DFT results

Formula & System & Method & Final-state length of the newly formed Si–Cl bond [angstrom] & Final-state length of the newly formed O–H bond [angstrom] \\
\hline
α-quartz SiO$_2$(0001) with a geminal silanol density of 9.7 nm⁻² & etch step (*O)2SiCl2 + HCl(g) + H2O(g) → (*O)SiCl3 + *OH + H2O(g) (HCl breaking the Si-O back bond, with H2O as the proton's relay), supercell cross-section 1.44 nm² & r2SCAN+rVV10 & 2.04 & 0.97 \\